r2SCAN gives H_i near the a-SiO2/a-InGaZnO4 interface (1.9 Å into the amorphous InGaZnO4 from interface 2, bonded to 1 O at charge +1, bonded to 1 O at charge -1) (remark: one site in one model; one charge is only metastable; the glass itself may hold the carrier; the H stays a proton, with its electrons on the stack's own atoms; the same calculation in HSE06 missed its lab check) a defect level (+1/-1) above EV of a-InGaZnO4 of 2.33 eV.
r2SCAN predicts that (O2)_i in a-InGaO (In:Ga = 1:2) (at a site beside a void where it rests at charge 0 as a triplet O2 molecule, with O bonded to no metal, and O bonded to no metal) (remark: a learned potential made the glass; not checked against measurements, and a related check on crystals missed; one site in one model; includes a lasting rearrangement of the glass) has a U_eff of 0.00 eV.
scalar-relativistic PBE0 gives the Be–Mo pair (neutral atoms, isolated) (lowest electronic state found, head-on collision, by centre-of-mass energy) (remark: not checked against measurements) a turning-point distance for a collision energy of 1000 eV of 0.3528 Å and a turning-point distance for a collision energy of 3000 eV of 0.2109 Å.
PBEsol on r²SCAN+rVV10 geometries gives a free-standing (11-20) film of 6 cation layers cut from α (corundum, R-3c) Al2O3 (indexed on a 4.8 × 4.8 × 13.0 Å cell, with 2 × (O replaced by 2 F) on each face per 36 Å² cell) (remark: not checked against measurements) a γ_surf (mean of both faces, relative to the crystal and free HF and H2O at 0 K) of 0.0 J/m2, an energy relative to the bulk α (corundum, R-3c) phase and free HF and H2O at 0 K of 6.2 meV per cation, a ΔE per O → 2 F exchange vs. the bare slab (HF in, H2O out, negative if favorable) of -2.354 eV and an absolute value of the vacuum-level discontinuity across the film of 0.00 eV.
HSE06 gives a N3≡Ga• dangling bond near the Si3N4/GaN polar-face interfaces (0.6 Å into the GaN from interface 1, the Ga face, (0001), of GaN against Si3N4, total charge 0, reaction: among the atoms of Ga-H + HF, a step that breaks Ga-H, Ga-F, Si-F and N-H and forms Ga-F and H-H) (remark: one path at one site in one model; not checked against measurements) an initial-state energy relative to the isolated neutral passivated site and gas-phase HF of -0.57 eV, a final-state energy minus the summed energies of the separate neutral passivated site and gas-phase HF molecule of -0.01 eV and an energy of the separated products relative to the separated reactants of -0.86 eV.
ωB97M-V//ωB97X-D3(BJ) predicts that the reaction BCl3(g) → BCl2(g) + Cl(g) (remark: not checked against measurements) has a BDE at 0 K of 5.17 eV.
rev-vdW-DF2 gives Al(CH3)3 adsorbed on Al-terminated θ-CuAl2(001) precovered with 8.2 Cl per nm² (1.46 nm² cell) (remark: the surface itself rearranges) a shortest C-Al distance (adsorbate C, surface Al) of 2.06 Å and a max. Al-C bond length (adsorbate) of 2.30 Å.
transition-state theory on r²SCAN+rVV10 gives methoxo(methyl)bis(methylcyclopentadienyl)hafnium adsorbed on Mo(110) (clean surface) (1.12 nm² cell, gas at 10 Pa) (remark: crowded by its periodic images; the adsorbed molecule has a nearly broken bond) a log10 of the equilibrium fractional coverage by the intact molecule at 250 °C, ignoring reactions of 0.0.
ωB97M-V//ωB97X-D3(BJ) gives gaseous nPrCOOH (name: butyric acid) a contribution of oxygen 2p atomic orbitals to the molecular orbital that loses an electron on vertical ionization of 82 %, a contribution of carbon 2p atomic orbitals to the molecular orbital that loses an electron on vertical ionization of 12 % and a root-mean-square radius of the orbital emptied on vertical ionisation of 1.4 Å.
r²SCAN+rVV10 predicts that one Ag atom on free-standing pristine monolayer h-BN, at 6% biaxial tension (where it lands) (remark: this method missed its lab check) has an out-of-plane distance from the centre plane of the sheet of 2.58 Å.
r2SCAN gives S on Si's site in diamond cubic Si in Fd-3m (net spin 0 μB at charge +2 and 1 μB at charge +1) (remark: such values missed their lab check) a PL FWHM (0 K, electron capture, initial charge +2) of 0.07 eV and an emission FWHM at 0 K for hole capture in charge state +1 of 0.07 eV.
B3LYP-D4/C-PCM predicts that the second transition state in the aqueous cleavage of the Si-H bond of Si(OSiH3)3-H (a cluster model of silicon's native oxide) by NH3 (3 further explicit waters, etchant at 1 mol/L, associative path; at this point: Si-H breaks and 3 H transfers) has a Si–H(leaving group) distance of 1.646 Å and an imaginary frequency (absolute value) of 873 cm-1.
harmonic transition-state theory on r²SCAN+rVV10//rev-vdW-DF2 gives the reaction Al(CH3)2(Cp)* → Al(CH3)2* + (Cp)* on Al-terminated Al3Ti(110) (remark: the same calculation in rev-vdW-DF2 missed its lab check on barriers; a reactant or product has no intact minimum) a 300 °C reverse rate constant per site at unit coverages, log10(k/s⁻¹) of 4.0.
r²SCAN on r²SCAN+rVV10 geometries predicts that a free-standing (01-11) film of 6 cation layers cut from hexagonal (P-3m1) La2O3 (indexed on a 3.9 × 3.9 × 6.1 Å cell, 2×1 cell, with 1 NH3 taken up on each face per 55 Å² cell) (remark: not checked against measurements; sensitive to the arrangement of H) has an absolute value of the vacuum-level discontinuity across the film of 0.00 eV.
DD-PBE0 + transition-state theory with r²SCAN prefactors gives interstitial H in non-crystalline Ga-Zn oxide of metal ratio Ga:Zn = 1:1 (162-atom sample no. 7) (remark: a learned potential made the glass; the activation energy is too high, to judge by measurements) a log10 of the defect diffusion coefficient in cm²/s for charge state +1 at 100 °C of -19.2, a log10 of the defect diffusion coefficient in cm²/s for charge state +1 at 200 °C of -15.4, a log10 of the defect diffusion coefficient in cm²/s for charge state +1 at 300 °C of -12.9 and a log10 of the defect diffusion coefficient in cm²/s for charge state +1 at 400 °C of -11.2.
RPBE//r²SCAN+rVV10 predicts that the reaction PH3(g) → PH2* + H* (dissociative adsorption) at the two atoms of one dimer (bare Si and bare Si) on adsorbate-free Si0.5Ge0.5(001)-(2×1) (2.46 nm² cell) (remark: r2SCAN+rVV10 missed its lab check on barriers; one random arrangement of the alloy) has a transition-state energy relative to the adsorbed state of 0.80 eV, an ETS relative to separated reactants of 0.05 eV and an Ea,rev of 1.71 eV.
r²SCAN+rVV10 gives the reaction SiMe2(NMe2)2 → C6H17N2Si* + H* (by C-H scission, with the H going to the surface's N; SiMe2(NMe2)2 = bis(dimethylamino)dimethylsilane) on TiN (100), bare (1.16 nm² cell) a H–N separation at the saddle point for the bond that forms of 1.22 Å, a dTS(C–H) of the bond cleaved in the reaction of 1.54 Å and a lower bound on the magnitude of the imaginary vibrational frequency at the transition state of 993 cm-1.
r²SCAN on HSE06 geometries predicts that P at the Si position next to a H interstitial in sinoite (Si2N2O) (charge +1, spin 1/2, about C1 symmetry, nucleus: P with 1 O at 1.55 Å and 3 N at 1.64 Å, part of the defect, 3.09 Å from the atom with the most spin) (remark: this charge is never the stable one; the isotropic part lacks core polarization) has an isotropic ³¹P hyperfine coupling constant of 0.14 MHz and a ³¹P anisotropic hyperfine coupling constant b (A∥ = a + 2b) of 1.26 MHz.
r²SCAN+rVV10 gives the reaction Si-N + HCl → Si-Cl + H-N of one molecule with one Si-N bond in amorphous SiOCN network in which 11% of the atoms are hydrogen (simulation cell Si40O40N18C10H14) (at one 1.69 Å bond picked for a low transition state, with the attacked Si bonded to 2 O and 2 N, and the leaving N to 1 H and 2 Si at angles of 117° and 135° to the bond) (remark: the glass is a bond-switching model; the highest of 2 saddles; the attacked bond doesn't fully break; a higher saddle may lie on the way) a zero-point correction to ETS, with the free gas and the empty glass as reference of 0.15 eV.
rev-vdW-DF2 gives cyclo[CH(CH3)CH2CH2CH2CH2]_ads → cyclo[C(CH3)CH2CH2CH2CH2]_ads + H_ads at the iridium (111) surface (remark: this method missed its lab check) a forward barrier Ea,fwd, referenced to the adsorbed reactant of 0.79 eV and an apparent activation energy relative to the gas-phase reactant of 0.00 eV.
r²SCAN+rVV10 gives the reaction O-H* + Ru(acac)2(CO)2 → O-Ru(acac)(CO)2* + Hacac (Ru(acac)2(CO)2 = bis(acetylacetonato)dicarbonylruthenium) at a full inhibitor layer of bis(dimethylamino)dimethylsilane (bound by SiMe2(NMe2)2 + H* → SiC4H12N* + C2H7N; 0.7 per nm²) on methylated amorphous SiO2 with 2.8 × 10¹⁴ Si-CH3/cm² and 1.4 × 10¹⁴ OH/cm² (SiOCH model) (1.45 nm² cell) (remark: not checked against measurements; one patch of a glass that a learned potential made; the slab may have a lower form) a ΔE, separated reactants → adsorbed products of 0.29 eV and a reaction energy between isolated reactants and isolated products of 1.53 eV.
ωB97M-V/C-PCM//B3LYP-D4 predicts that the aqueous cleavage of the Si-Si bond of SiH(NH2)2-SiH3 (a cluster model of silicon-rich nitride) by HF2⁻ (3 further explicit waters, etchant at 1 mol/L, associative path) (remark: this method missed its lab check) has a ΔG_TS4 relative to the sum of the isolated reactants (H transfer, T = 25 °C) of -0.3 kJ/mol and a Gibbs free energy of the product complex relative to the separated reactants at 25 °C of -122.3 kJ/mol.
rev-vdW-DF2 predicts that one Sb atom filling a single Al vacancy 4.9 Å beneath the Al/Sc-terminated (111) facet of Al3Sc (remark: this method missed its lab check on pure metals) has a formation energy of substitutional Sb at the Al site relative to SbH3(g) − 3/2 H2(g) and Al(s) of -1.01 eV.
CCSD(T)//ωB97X-D3(BJ) gives electron attachment to an isolated Si(NH2)2 molecule with dissociation into neutral Si(NH2) and the NH2⁻ anion (remark: not checked against measurements) a thermochemical onset at 0 K of 3.53 eV.
r²SCAN on HSE06 geometries gives a native O interstitial in β-Ga2O3 (charge -1, spin 1/2, about Ci symmetry, nucleus: Ga with 4 O at 1.81 to 1.86 Å, 6.06 Å from the atom with the most spin, mean of 2 alike) (remark: this charge is never the stable one; the isotropic part lacks core polarization; in a test radical the isotropic part was over 25% off the all-electron value) an A_iso(⁶⁹Ga) of 7.17 MHz and a Ga-69 dipolar hyperfine constant A_dip (A∥ = A_iso + 2A_dip) of 0.68 MHz.
PBEsol gives Ga-doped wurtzite Al0.67Sc0.33N with Ga on 33.3% of cation sites (stress-free, one quasi-random Sc16Al16Ga16N48 cell, uniform polarization reversal through the layered hexagonal structure) a c-axis spontaneous polarization, half the polarization change on switching of 114.4 μC cm⁻².
r²SCAN with HSE06 band edges predicts that Fe at the In position in wurtzite InN in P6_3mc (remark: an unsure finite-size correction; this method missed its lab check on levels) has an E_ZPL (hole capture, initial charge 0) of 0.44 eV, a lattice relaxation energy for hole capture by the 0 charge state of 0.11 eV and an emission FWHM at 300 K for hole capture in charge state 0 of 0.17 eV.
HSE06 gives a N vacancy in β-Si3N4 (on the N site with 3 Si neighbours at a mean 1.74 Å, net spin 1 μB at charge -2 and 0 μB at charge -3) (remark: such values missed their lab check) an emission FWHM at 0 K for hole capture in charge state -3 of 0.63 eV.
PBE0-D3(BJ)/SMD//B3LYP-D4 gives the aqueous cleavage of the Si-O bond of Si(CH(CH3)2)(OH)2-OSiH3 (a cluster model of a low-k film or a silane's monolayer) by HF (3 further explicit waters, etchant at 1 mol/L, associative path) (remark: this method missed its lab check; in ωB97M-V/SMD it lies below a neighboring minimum, so is no barrier from that side) a free energy of the hydrogen-transfer transition state TS2 with respect to the isolated reactants at 25 °C of 57.7 kJ/mol.
HSE06 on r²SCAN geometries gives a Zn atom (bonded to 5 O; 3.63 Å from the defect) at an O vacancy (charge +2; the missing O was bonded to 1 In, 1 Ga and 2 Zn; nearest metals Zn at 2.1 Å, Zn at 2.1 Å, In at 2.4 Å, Ga at 2.6 Å and In at 3.0 Å) in amorphous In-Ga-Zn oxide (In:Ga:Zn = 2:1:3) (remark: such values missed their lab check; a learned potential made the glass) a ⁶⁷Zn quadrupole coupling constant (C_Q) of 14.2 MHz.
r2SCAN gives ZnO (P63mc) with Mo on 2.08% of the Zn sites (8.8×10²⁰ cm⁻³) (periodic array of neutral dopants, at the undoped r2SCAN lattice, no spin-orbit coupling) (remark: not checked against measurements) a mean energy of the lowest minority-spin Mo d level in the conduction band (above the valence band edge) of 3.17 eV, a bottom of the lowest minority-spin Mo d level in the conduction band (above the valence band edge) of 3.14 eV, a top of the lowest minority-spin Mo d level in the conduction band (above the valence band edge) of 3.20 eV, a filling of the lowest minority-spin Mo d level in the conduction band of 0.0 % and a share on Mo of the lowest minority-spin Mo d level in the conduction band of 67 %.
HSE06-D3//r²SCAN+rVV10 predicts that EtOH adsorbed on fluorinated monoclinic ZrO2(-111), with 18.0 F per nm² (coverage 0.75 per nm², intact) (remark: not checked against measurements; the surface is metastable, as it has a lower form; a bond of the surface opens) has an adsorption energy (negative if bound) of -1.41 eV.